At the DFT-r2SCAN level, Au₂NiMg₄ (R3̄m) shows an imaginary part of the interband dielectric function at 0.5 eV of 56, an imaginary part of the interband dielectric function at 0.75 eV of 36, an imaginary part of the interband dielectric function at 1 eV of 43, an imaginary part of the interband dielectric function at 1.25 eV of 46, an imaginary part of the interband dielectric function at 1.5 eV of 26 and an imaginary part of the interband dielectric function at 2 eV of 14. According to DFT-r2SCAN, Ni₂YAs₂ (P4/nmm) has an imaginary part of the interband dielectric function at 3 eV of 11 and an imaginary part of the interband dielectric function at 5 eV of 8.6. At the DFT-r2SCAN level, AlZr₅ (P6̄2m) shows an imaginary part of the interband dielectric function at 0.5 eV of 66, an imaginary part of the interband dielectric function at 0.75 eV of 65, an imaginary part of the interband dielectric function at 1 eV of 58, an imaginary part of the interband dielectric function at 1.25 eV of 45, an imaginary part of the interband dielectric function at 1.5 eV of 34 and an imaginary part of the interband dielectric function at 2 eV of 27. At the r2SCAN+rVV10 level, SnCdSbAs (R3m) shows an imaginary part of the interband dielectric function at 0.5 eV of 2.5, an imaginary part of the interband dielectric function at 0.75 eV of 2.3, an imaginary part of the interband dielectric function at 1 eV of 3.7, an imaginary part of the interband dielectric function at 1.25 eV of 8.9, an imaginary part of the interband dielectric function at 1.5 eV of 12 and an imaginary part of the interband dielectric function at 2 eV of 9.4. According to DFT-r2SCAN, AuPdCaGe₂ (I4̄m2) has an imaginary part of the interband dielectric function at 3 eV of 11 and an imaginary part of the interband dielectric function at 5 eV of 6.7. According to DFT-r2SCAN, CaSc2In9 (P4/mmm) has an imaginary part of the interband dielectric function at 3 eV of 12 and an imaginary part of the interband dielectric function at 5 eV of 5.8. At the DFT-r2SCAN level, RuV₂ (I4/mmm) shows an imaginary part of the interband dielectric function at 3 eV of 33 and an imaginary part of the interband dielectric function at 5 eV of 10. At the r2SCAN+rVV10 level, BiBa₂Sb₂ (P4/mbm) shows an imaginary part of the interband dielectric function at 0.5 eV of 18, an imaginary part of the interband dielectric function at 0.75 eV of 23, an imaginary part of the interband dielectric function at 1 eV of 30, an imaginary part of the interband dielectric function at 1.25 eV of 18, an imaginary part of the interband dielectric function at 1.5 eV of 12 and an imaginary part of the interband dielectric function at 2 eV of 15. At the DFT-r2SCAN level, ordered W₀.₅Mo₀.₅ (Cm) shows an imaginary part of the interband dielectric function at 0.5 eV of 21, an imaginary part of the interband dielectric function at 0.75 eV of 24, an imaginary part of the interband dielectric function at 1 eV of 21, an imaginary part of the interband dielectric function at 1.25 eV of 18, an imaginary part of the interband dielectric function at 1.5 eV of 20 and an imaginary part of the interband dielectric function at 2 eV of 28. According to DFT-r2SCAN, Cu₃Mn (I4/mmm) has an imaginary part of the interband dielectric function at 0.5 eV of 40, an imaginary part of the interband dielectric function at 0.75 eV of 21, an imaginary part of the interband dielectric function at 1 eV of 12, an imaginary part of the interband dielectric function at 1.25 eV of 14, an imaginary part of the interband dielectric function at 1.5 eV of 12 and an imaginary part of the interband dielectric function at 2 eV of 10. At the DFT-r2SCAN level, In₄Zn (I4/mmm) shows an imaginary part of the interband dielectric function at 0.5 eV of 76, an imaginary part of the interband dielectric function at 0.75 eV of 82, an imaginary part of the interband dielectric function at 1 eV of 62, an imaginary part of the interband dielectric function at 1.25 eV of 37, an imaginary part of the interband dielectric function at 1.5 eV of 31 and an imaginary part of the interband dielectric function at 2 eV of 12. At the DFT-r2SCAN level, Au₄AgMg₂La (R3̄m) shows an imaginary part of the interband dielectric function at 3 eV of 8.7 and an imaginary part of the interband dielectric function at 5 eV of 4.0. According to DFT-r2SCAN, NbZr₃Sb (C2/m) has an imaginary part of the interband dielectric function at 0.5 eV of 52, an imaginary part of the interband dielectric function at 0.75 eV of 48, an imaginary part of the interband dielectric function at 1 eV of 43, an imaginary part of the interband dielectric function at 1.25 eV of 34, an imaginary part of the interband dielectric function at 1.5 eV of 36 and an imaginary part of the interband dielectric function at 2 eV of 26. According to DFT-r2SCAN, AlAg₃Sr (Cmcm) has an imaginary part of the interband dielectric function at 3 eV of 5.7 and an imaginary part of the interband dielectric function at 5 eV of 3.8. At the r2SCAN+U level, NbTiO₄ (Cmmm) shows an imaginary part of the interband dielectric function at 0.5 eV of 6.2, an imaginary part of the interband dielectric function at 0.75 eV of 4.9, an imaginary part of the interband dielectric function at 1 eV of 3.3, an imaginary part of the interband dielectric function at 1.25 eV of 3.1, an imaginary part of the interband dielectric function at 1.5 eV of 2.9 and an imaginary part of the interband dielectric function at 2 eV of 1.1. At the DFT-r2SCAN level, AuPd₂Mg₃Y₃ (P6̄2m) shows an imaginary part of the interband dielectric function at 0.5 eV of 85, an imaginary part of the interband dielectric function at 0.75 eV of 60, an imaginary part of the interband dielectric function at 1 eV of 38, an imaginary part of the interband dielectric function at 1.25 eV of 21, an imaginary part of the interband dielectric function at 1.5 eV of 17 and an imaginary part of the interband dielectric function at 2 eV of 16. According to DFT-r2SCAN, PdCoAs (P4/nmm) has an imaginary part of the interband dielectric function at 3 eV of 13 and an imaginary part of the interband dielectric function at 5 eV of 6.7. At the DFT-r2SCAN level, AgPd₂Mn (I4/mmm) shows an imaginary part of the interband dielectric function at 0.5 eV of 46, an imaginary part of the interband dielectric function at 0.75 eV of 24, an imaginary part of the interband dielectric function at 1 eV of 12, an imaginary part of the interband dielectric function at 1.25 eV of 14, an imaginary part of the interband dielectric function at 1.5 eV of 22 and an imaginary part of the interband dielectric function at 2 eV of 28. At the DFT-r2SCAN level, La2Pt4In3 (Cmce) shows an imaginary part of the interband dielectric function at 0.5 eV of 81, an imaginary part of the interband dielectric function at 0.75 eV of 55, an imaginary part of the interband dielectric function at 1 eV of 45, an imaginary part of the interband dielectric function at 1.25 eV of 30, an imaginary part of the interband dielectric function at 1.5 eV of 22 and an imaginary part of the interband dielectric function at 2 eV of 15. According to DFT-r2SCAN, SnAuAg₆ (P6̄m2) has an imaginary part of the interband dielectric function at 3 eV of 4.8 and an imaginary part of the interband dielectric function at 5 eV of 4.0. At the DFT-r2SCAN level, InZn₁₁Pd (C2/m) shows an imaginary part of the interband dielectric function at 3 eV of 9.5 and an imaginary part of the interband dielectric function at 5 eV of 3.2. According to DFT-r2SCAN, Sn₃Ir₂RuMg₃ (P6̄2m) has an imaginary part of the interband dielectric function at 0.5 eV of 43, an imaginary part of the interband dielectric function at 0.75 eV of 30, an imaginary part of the interband dielectric function at 1 eV of 31, an imaginary part of the interband dielectric function at 1.25 eV of 26, an imaginary part of the interband dielectric function at 1.5 eV of 19 and an imaginary part of the interband dielectric function at 2 eV of 13. According to DFT-r2SCAN, CoTh₂ (C2/m) has an imaginary part of the interband dielectric function at 3 eV of 19 and an imaginary part of the interband dielectric function at 5 eV of 7.8. According to DFT-r2SCAN, In₄YCaO₈ (R3m) has an imaginary part of the interband dielectric function at 3 eV of 0.34 and an imaginary part of the interband dielectric function at 5 eV of 0.88. According to DFT-r2SCAN, Ta₃Sb₂S₆ (P6₃/mcm) has an imaginary part of the interband dielectric function at 0.5 eV of 4.8, an imaginary part of the interband dielectric function at 0.75 eV of 6.2, an imaginary part of the interband dielectric function at 1 eV of 6.8, an imaginary part of the interband dielectric function at 1.25 eV of 10, an imaginary part of the interband dielectric function at 1.5 eV of 9.9 and an imaginary part of the interband dielectric function at 2 eV of 12. According to DFT-r2SCAN, orthorhombic Mo₂C has an imaginary part of the interband dielectric function at 0.5 eV of 84, an imaginary part of the interband dielectric function at 0.75 eV of 66, an imaginary part of the interband dielectric function at 1 eV of 59, an imaginary part of the interband dielectric function at 1.25 eV of 42, an imaginary part of the interband dielectric function at 1.5 eV of 27 and an imaginary part of the interband dielectric function at 2 eV of 25. At the DFT-r2SCAN level, CuIrZr₄ (P4/mmm) shows an imaginary part of the interband dielectric function at 3 eV of 14 and an imaginary part of the interband dielectric function at 5 eV of 12. At the DFT-r2SCAN level, Sn₂InPt₂ (P6₃/mmc) shows an imaginary part of the interband dielectric function at 0.5 eV of 45, an imaginary part of the interband dielectric function at 0.75 eV of 46, an imaginary part of the interband dielectric function at 1 eV of 35, an imaginary part of the interband dielectric function at 1.25 eV of 23, an imaginary part of the interband dielectric function at 1.5 eV of 17 and an imaginary part of the interband dielectric function at 2 eV of 15. According to r2SCAN+rVV10, La3Pd3Te4 (I-43d) has an imaginary part of the interband dielectric function at 0.5 eV of 10, an imaginary part of the interband dielectric function at 0.75 eV of 8.5, an imaginary part of the interband dielectric function at 1 eV of 6.0, an imaginary part of the interband dielectric function at 1.25 eV of 2.9, an imaginary part of the interband dielectric function at 1.5 eV of 2.5 and an imaginary part of the interband dielectric function at 2 eV of 15. According to DFT-r2SCAN, Sr2IrCuAl4 (Amm2) has an imaginary part of the interband dielectric function at 0.5 eV of 71, an imaginary part of the interband dielectric function at 0.75 eV of 53, an imaginary part of the interband dielectric function at 1 eV of 26, an imaginary part of the interband dielectric function at 1.25 eV of 22, an imaginary part of the interband dielectric function at 1.5 eV of 18 and an imaginary part of the interband dielectric function at 2 eV of 9.9. At the DFT-r2SCAN level, Au4Zn5 (I4/mmm) shows an imaginary part of the interband dielectric function at 0.5 eV of 67, an imaginary part of the interband dielectric function at 0.75 eV of 43, an imaginary part of the interband dielectric function at 1 eV of 24, an imaginary part of the interband dielectric function at 1.25 eV of 19, an imaginary part of the interband dielectric function at 1.5 eV of 21 and an imaginary part of the interband dielectric function at 2 eV of 14. According to DFT-r2SCAN, CuZrSi (Pnma) has an imaginary part of the interband dielectric function at 3 eV of 15 and an imaginary part of the interband dielectric function at 5 eV of 11.